Compound	Symmetry	System	Theory	Density of states within about 0.2 eV of the Fermi energy [states/eV per atom]
TiVZn6	P4/mmm	+1.5% uniaxial strain along [110], other dimensions held	PW91	0.673